Simulation summary

BaLaTe2 [R-3m, rhombohedral] was studied in HSE06, where its density of states within about 0.2 eV of the Fermi energy equals 0.428 states/eV per atom and its mean Fermi speed equals 6.017 10⁵ m/s. Within r2SCAN, the (001) surface of Ba4PdAu [C2/c, monoclinic] (9.5 Å thick film) is found to have a density of states within about 0.2 eV of the Fermi energy of 0.867 states/eV per atom. Within r2SCAN, the (11-20) surface of RuCo3Cu [R3m, rhombohedral] (6.3 Å thick film) is found to have a density of states within about 0.2 eV of the Fermi energy of 0.787 states/eV per atom, a spin polarization near the Fermi level of -44.19 % and a max. atomic spin moment m_s of 2.044 μ_B. A (010) film of V3W3Cr2 (about 8 Å thick ({110} on the underlying tetragonal axes), with Nb for the outermost V) was studied in PBEsol, where its density of states within about 0.2 eV of the Fermi energy equals 0.840 states/eV per atom. Within PBEsol, a (10-10) film of Ti3In3Al2 (about 13 Å thick (on the ordered crystal's own axes), with Sn for the outermost Al) is found to have a density of states within about 0.2 eV of the Fermi energy of 0.726 states/eV per atom. Within r2SCAN+SOC, HoCd2 [P6/mmm, hexagonal] is found to have a density of states within about 0.2 eV of the Fermi energy of 1.192 states/eV per atom, a max. atomic spin moment m_s of 3.702 μ_B and a maximum absolute m_orb over all atomic sites of 1.222 μ_B. The (11-20) surface of wurtzite manganese telluride (6.6 Å thick film) was studied in LDA (remark: not the ground state), where its density of states within about 0.2 eV of the Fermi energy equals 0.606 states/eV per atom, its spin polarization near the Fermi level equals -41.47 % and its max. atomic spin moment m_s equals 4.198 μ_B. MgCu2In [P6_3/mmc, hexagonal] was studied in mBEEF, where its density of states within about 0.2 eV of the Fermi energy equals 0.282 states/eV per atom. Within mTASK, the (110) surface of AgIn4 [I4/m, tetragonal] (9.8 Å thick film) (remark: doubtful: the k-mesh, or the interpolation on it, may be too coarse) is found to have a density of states within about 0.2 eV of the Fermi energy of 0.381 states/eV per atom. Within r2SCAN, the (010) surface of Sc3As2S [Immm, orthorhombic] (5.3 Å thick film) is found to have a density of states within about 0.2 eV of the Fermi energy of 0.373 states/eV per atom. The (10-10) surface of Y3Rh2PdIn3 [P-62m] (19.4 Å film) was studied in PBEsol, where its density of states within about 0.2 eV of the Fermi energy equals 0.679 states/eV per atom. The (110) surface of Heusler ThAu2In (5.0 Å thick film) was studied in r2SCAN (remark: doubtful), where its density of states within about 0.2 eV of the Fermi energy equals 0.681 states/eV per atom. Within PBEsol+D3, the (100) surface of BaZn2Si2 [I4/mmm, tetragonal] (8.9 Å thick film) is found to have a density of states within about 0.2 eV of the Fermi energy of 0.244 states/eV per atom. A (100) slab of Ca2CuFeO3S (about 8 Å thick, with aluminum in place of the outermost iron) was studied in PBEsol, where its density of states within about 0.2 eV of the Fermi energy equals 0.189 states/eV per atom, its spin polarization near the Fermi level equals -60.24 % and its max. atomic spin moment m_s equals 2.876 μ_B. Within r2SCAN, the (100) surface of RuCo4Ni2 [I4mm, tetragonal] (6.3 Å thick film) (remark: doubtful: the cells may differ in a second way, such as a distortion that only some of them made, so their differences needn't come from the stated change) is found to have a density of states within about 0.2 eV of the Fermi energy of 1.008 states/eV per atom, a spin polarization near the Fermi level of -52.49 % and a max. atomic spin moment m_s of 2.126 μ_B. The (10-11) surface of Cu2Ni3Ge2 [R-3m, rhombohedral] (10.1 Å thick film) was studied in r2SCAN+rVV10, where its density of states within about 0.2 eV of the Fermi energy equals 0.599 states/eV per atom. The (110) surface of TaW [Fd-3m] (6.8 Å film) was studied in r2SCAN, where its density of states within about 0.2 eV of the Fermi energy equals 0.874 states/eV per atom. Within LDA, Ti4CO5 [C2/m, monoclinic] is found to have a density of states within about 0.2 eV of the Fermi energy of 0.396 states/eV per atom. The (110) surface of Zr3AlN [Cmcm, orthorhombic] (6.4 Å thick film) was studied in HSE06, where its density of states within about 0.2 eV of the Fermi energy equals 0.740 states/eV per atom. Within r2SCAN, BaZn2AlSn [I4mm, tetragonal] is found to have a density of states within about 0.2 eV of the Fermi energy of 0.330 states/eV per atom. Within PBEsol, the (10-11) surface of Pt2CuIn4 [R-3m] (11.0 Å film) is found to have a density of states within about 0.2 eV of the Fermi energy of 0.403 states/eV per atom. Within r2SCAN, Sr3Au2Ge2 [C2/m, monoclinic] is found to have a density of states within about 0.2 eV of the Fermi energy of 0.451 states/eV per atom. Within PBEsol, the (100) surface of FeRhCo2 [I-4m2, tetragonal] (5.4 Å thick film) is found to have a density of states within about 0.2 eV of the Fermi energy of 1.349 states/eV per atom, a spin polarization near the Fermi level of -48.09 % and a max. atomic spin moment m_s of 3.009 μ_B. Within PBEsol, the (100) surface of LaRuNiAs2 [P4/nmm, tetragonal] (8.5 Å thick film) is found to have a density of states within about 0.2 eV of the Fermi energy of 0.814 states/eV per atom.